Task: estimate the rev-vdW-DF2//r2SCAN+rVV10 result for the reaction GaCH3(g) + NH2* → NH(GaH(CH3))* (insertion in a surface bond) at a surface Ga atom on otherwise H-terminated GaN(0001) (three-quarters of the surface atoms H-terminated, an adjacent Ga among them, A = 1.05 nm² per cell) (remark: not checked against measurements; the surface rearranged as it relaxed).
Answer: binding energy before reaction (negative if bound) -2.62 eV and overall reaction energy, from the separated reactants to the product -1.72 eV

Task: estimate the HSE06-D3(BJ)//r2SCAN+rVV10 result for the reaction H* → H(g) (desorption of a radical) at a surface As atom on otherwise clean GaAs(001)-c(4×4)β (a neighbouring As bears nothing, the dimer is the middle one of its block, 1.28 nm² cell) (remark: not checked against measurements; includes a rearrangement of the surface; the surface rearranged as it relaxed).
Answer: energy change on desorption 1.68 eV

Task: estimate the LC-ωPBE-D3(BJ)/SMD//B3LYP-D4 with no outer waters result for the reaction of [HfF2(OH)2(H2O)2] with HF in water to give [HfF3(OH)(H2O)2] and H2O (remark: not checked against measurements, and ωB97M-V/SMD's mean absolute error on binding constants is 8.1 log units).
Answer: base-10 logarithm of the equilibrium constant at 25 °C 10.6

Q: What does r2SCAN+rVV10 give for rock salt Ga0.75Sc0.25N with Al on 16.7% of the cation sites (stress-free, one quasi-random Ga28Sc12Al8N48 cell)?
A: The mean Bader net atomic charge on gallium is 1.72 e, the mean Bader net atomic charge on scandium is 1.92 e, the mean Bader net atomic charge on aluminum is 2.52 e and the mean Bader net atomic charge on nitrogen is -1.90 e.

Task: estimate the r²SCAN result for an O atom (bonded to 4 Zn; 2.94 Å from the defect) at an O vacancy (charge +2; the missing O was bonded to 1 In, 1 Ga and 1 Zn; nearest metals Zn at 2.0 Å, In at 2.3 Å, Ga at 2.9 Å, Zn at 3.2 Å and Ga at 3.3 Å) in a-InGaZnO4 (low density, 4.75 g/cc) (remark: not checked against measurements; a learned potential made the glass; without the cell's charged background, about 0.2 eV higher per unit of positive charge; with the core hole its sign may differ).
Answer: initial-state chemical shift of the O 1s binding energy from its mean in the defect-free film 0.26 eV and initial-state O 1s core-level binding energy shift relative to the same atom in the defect-free structure 0.32 eV

Q: What does r²SCAN give for Ru at the coincidence interface of Cu(111) with Si-terminated 3C-SiC(111) (one solute atom per 0.72 nm², matched at 13:9 surface cells, rotated by 13.9°, SiC strained by -1.4% and -1.4%) (remark: this method missed its lab check; an idealized interface, with no sites tried inside the SiC; the conductor would break within itself first)?
A: The Rice-Wang strengthening energy per solute atom (positive = strengthening, negative = embrittling), solute remaining on the Cu surface is 1.15 eV and the segregation-induced change in ideal work of fracture per unit area, solute ending up on the Cu fracture surface is 0.26 J m-2.

Task: estimate the RPBE//r2SCAN+rVV10 result for fluorinated m-ZrO2(001), with 7.5 bridging F per nm², after adsorbing 1.9 HF per nm² (1.07 nm² supercell).
Answer: vacuum potential energy step change from the unmodified surface, relative to the deep-slab potential 0.24 eV

Task: estimate the optB88-vdW//r2SCAN+rVV10 result for MoCl5 adsorbed on a full inhibitor layer of ethanol (bound by EtOH → C2H5O* + ½ H2; 6.7 per nm²) on TiN(100) (clean surface) (surface cell area 1.78 nm²) (remark: not checked against measurements; the adsorbed precursor is ionized, so this holds only at about one per cell).
Answer: adsorption energy for molecular (undissociated) adsorption, negative if favourable -1.48 eV

Q: What does HSE06 on r2SCAN geometries give for 1/2[1-10](111) slip in lead telluride in Fm-3m (remark: not checked against measurements; the crystal is soft or unstable, so it depends on the cell's height)?
A: The unstable SFE with out-of-plane relaxation only is 408 mJ/m².

Q: What does transition-state theory on optB88-vdW//r2SCAN+rVV10 give for the reaction C3H9Si* + H2O → C3H10OSi + H* at a full inhibitor layer of (dimethylamino)trimethylsilane (bound by SiMe3(NMe2) + H* → SiC3H9* + C2H7N; 2.8 per nm²) on Cu native-oxide surrogate, Cu2O(100) with 5.6 bridging OH per square nanometer (lateral cell area 1.43 nm², under 10 Pa of gas) (remark: r2SCAN+rVV10 missed its lab check on layers' densities and losses; with estimated vibrations)?
A: The log10 of the net turnover frequency in s⁻¹ at 150 °C, neglecting competing reactions is -11.6, the log10 of the net turnover frequency in s⁻¹ at 250 °C, neglecting competing reactions is -8.8, the log10 of the net turnover frequency in s⁻¹ at 350 °C, neglecting competing reactions is -6.8 and the log10 of the net turnover frequency in s⁻¹ at 450 °C, neglecting competing reactions is -5.4.

Task: estimate the LAK + Boltzmann transport with a constant mean free path result for Pd13Tl9 in P-3m1 (r2SCAN lattice parameters and atomic positions) (remark: the same calculation in r2SCAN missed its lab check; a component's sign depends on the scattering that is assumed).
Answer: weak-field ordinary Hall coefficient at 295 K with the magnetic field along the a axis -9.62 ×10⁻¹⁰ m³/C, low-field ordinary Hall coeff. (295 K, B ∥ c, n-type negative) 0.359 ×10⁻¹⁰ m³/C and direction-averaged initial slope dρ_H/dB of the ordinary Hall resistivity at 295 K (negative if electron-like) -6.29 ×10⁻¹⁰ m³/C

Q: What does r2SCAN+rVV10 give for the O2 adsorption complex on OH-covered amorphous HfO2, with 6.7 OH groups/nm² (coverage 0.84 × 10¹⁴ cm⁻², molecular state) (remark: one small patch, and a learned potential made the glass)?
A: The net Bader charge of the adsorbate is -0.03 e, the ΔE_vac on adsorption is -0.03 eV and the adsorbate spin magnetic moment from Hirshfeld partitioning (absolute value) is 1.95 Bohr magnetons.

Task: estimate the r2SCAN+rVV10//rev-vdW-DF2 result for CoOCp adsorbed on Co(0001) (remark: the same calculation in rev-vdW-DF2 missed its lab check).
Answer: ΔE_form (ref. Co(s), CH4(g), H2O(g), H2(g)) 5.39 eV

Q: What does scalar-relativistic ωB97M-V give for a free pair of neutral boron and tungsten atoms (head-on impact, CM-frame energies, lowest electronic state obtained) (remark: not checked against measurements; lacks spin-orbit coupling, which matters here)?
A: The classical turning point at 1 eV is 1.449 Å, the classical turning point at 3 eV is 1.379 Å, the classical turning point at 10 eV is 1.239 Å, the classical turning point at 30 eV is 1.049 Å, the classical turning point at 100 eV is 0.819 Å and the classical turning point at 300 eV is 0.613 Å.

Task: estimate the GGA-PBEsol result for a (110) superlattice of rock-salt MgO and CaO (3 and 1 cation planes in turn, stress-free, space group Pmmm, pseudocubic axes a ≤ b) (remark: the same calculation in r2SCAN+rVV10 missed its lab check).
Answer: soft-mode frequency ωs in the a direction 162 1/cm, soft-mode frequency ωs in the b direction 162 1/cm, soft-mode wavenumber along c 234 1/cm, relative contribution of the soft mode to the lattice dielectric constant along a 0.34, soft-mode share of the b-axis lattice permittivity 0.34 and Δε_soft/ε_ion along c 0.82

Q: What does RPBE//r2SCAN+rVV10 give for the reaction PH3(g) → PH2* + H* (dissociative adsorption; PH2 goes to the Si atom and H to the C atom) at an atom of a step's edge and the lower terrace's nearest (bare C and bare Si) on otherwise H-terminated 4H-SiC(0001) with bilayer steps (2.62 nm² supercell) (remark: not checked against measurements)?
A: The binding energy before reaction (negative if bound) is -0.71 eV and the overall reaction energy, from the separated reactants to the product is -2.71 eV.